Calculated properties

rev-vdW-DF2 run on CdGe2SiTe5 (P3m1, no. 156), -0.8% biaxial strain in the (0001) plane finished: average DOS within approximately ±0.2 eV of the Fermi level = 0.581 states/eV per atom, average in-plane stress (tensile positive) = -0.262 GPa
r2SCAN run on ZnCo3Rb4F12 (Cmmm, no. 65) finished: largest single-site spin moment (m_max) = 2.760 Bohr magnetons
PET-OMat-S (machine-learned potential) run on ordered Ge0.1Si0.9 (Cm, no. 8) (remark: without LO-TO splitting) finished: maximum zone-center phonon frequency (no LO-TO splitting) = 499 cm-1
PET-MAD-S 1.6 (machine-learned potential) run on ordered Ta0.5Nb0.5Te4 (P422, no. 89) finished: V/N = 30.4 Å³/atom